| crystal | symmetry | functional | result |
|---|---|---|---|
| LiCrBO3 | P-1, no. 2 | HSE06 | calculated lowest direct bandgap 3.72 eV |
| KSrCuBr4 | P21/m | r2SCAN+SOC | SOC-induced valence-band spin splitting 0.00 meV; VB spin-splitting coefficient α 0.00 eV Å; conduction-band spin splitting Δ_c 0.00 meV; conduction-band spin-splitting coefficient α 0.00 eV Å |
| BaMn2(P2O7)2 | P-1 | r2SCAN+U | site-averaged Mn spin moment (incl. induced contributions) 4 μ_B |
| CsCuBeS2 | Cmme | r2SCAN shifted to the HSE06 gap | refractive index along the a axis at 589 nm 2.33; index of refraction for b-polarized light (589 nm) 2.10; index of refraction for c-polarized light (589 nm) 2.26 |
| PbTaNbO6 | P-31c, no. 163 | r2SCAN shifted to the HSE06 gap | n(E ⊥ c) at 589 nm 2.27; index of refraction for c-polarized light (589 nm) 2.22 |
| Pd7Pt2In3 | Fmmm, no. 69 | r²SCAN | formation enthalpy -0.47 eV/atom |
| V6BC3 | P2_1/m, no. 11 | r²SCAN | C_abs/V of a small sphere in water (400–700 nm) 12 μm²/μm³; C_abs/V of a small sphere in water (700–1350 nm) 4.0 μm²/μm³ |
| RbGaHfSe3 | P2_1/m, no. 11 | r2SCAN+rVV10 | energy above hull (E_hull) 61 meV atom⁻¹; atomisation energy per atom 4.35 eV/atom; theoretical density 5.65 g/cm^3; SOC-corrected formation energy -1.235 eV/atom |